DFT results

At the MGGAC level, molybdenum (Mo) shows a density of states within about 0.4 eV of the Fermi level of 0.637 states/eV per atom.
At the vdW-DF2 level, a neutral missing rhodium atom in intermetallic Rh2CuAl8 (C2/m, no. 12) (33 atoms/cell) shows a density of states within about 0.4 eV of the Fermi level of 0.306 states/eV per atom.
At the r2SCAN+SOC level, Ge substituting for Sb in ZrRuSb (F-43m) (1 in 8) shows a density of states within about 0.4 eV of the Fermi level of 1.086 states/eV per atom.
At the AM05 level, hafnium replacing niobium in Nb2CSi (P63/mmc, no. 194) (1 in every 16 substituted) shows a density of states within about 0.4 eV of the Fermi level of 0.382 states/eV per atom.
At the AM05 level, gold replacing tantalum in tantalum disilicide (TaSi2) (P3112, no. 151) (1 in every 9 substituted) shows a density of states within about 0.4 eV of the Fermi level of 0.308 states/eV per atom.
According to mBEEF, intermetallic TaCo2 (Fd-3m, no. 227) has a density of states within about 0.4 eV of the Fermi level of 0.937 states/eV per atom, a spin polarisation near the Fermi level of 14.86 % and a largest spin moment on one atom of 1.312 μB.
According to HSE12, PtNi3Al4 (I4/mmm) has a density of states within about 0.4 eV of the Fermi level of 0.271 states/eV per atom.
At the LDA level, Li substituting for Cu (site 3 of 8) in PdCu19 (P4/mmm) (5.26% Li) shows a density of states within about 0.4 eV of the Fermi level of 0.311 states/eV per atom.
According to r2SCAN+SOC, lead replacing tantalum in intermetallic TaPd (P4/nmm, no. 129) (1 in every 16 substituted) has a density of states within about 0.4 eV of the Fermi level of 0.496 states/eV per atom.
At the HSE level, zirconium replacing vanadium in VSiSb (P4/nmm, no. 129) (1 in every 8 substituted) shows a density of states within about 0.4 eV of the Fermi level of 0.227 states/eV per atom.
At the r2SCAN+SOC level, neutral interstitial copper in copper tin oxide Cu6SnO8 (Fm-3m, no. 225) (30 atoms/cell) shows a density of states within about 0.4 eV of the Fermi level of 0.476 states/eV per atom.
According to HISS, the yttrium iridium germanide YIrGe (Pnma, no. 62) has a density of states within about 0.4 eV of the Fermi level of 0.207 states/eV per atom.
According to HSE, NbVAl2 (P4/mmm) has a density of states within about 0.4 eV of the Fermi level of 0.476 states/eV per atom.
At the LDA level, neutral gallium on the titanium site (site 2 of 3) in intermetallic Ti5VGa6 (Immm, no. 71) (36 atoms/cell) shows a density of states within about 0.4 eV of the Fermi level of 0.670 states/eV per atom.
At the optB88-vdW level, a neutral Ca vacancy (4-fold site) in Ca5Ge3 (I4/mcm) (32-atom cell) (remark: doubtful: the average over energy may be far from the value at the Fermi level itself, and can even change the other way) shows a density of states within about 0.4 eV of the Fermi level of 0.598 states/eV per atom.
At the r2SCAN-L level, intermetallic ScRhAu2 (P4/mmm, no. 123) shows a density of states within about 0.4 eV of the Fermi level of 0.184 states/eV per atom.